Simulation summary

Calculations on ε-titanium hydride with TPSS (remark: doubtful: it includes the strain energy of another functional's geometry) yield a total energy relative to the CaF₂-type structure of -2.55 meV/atom.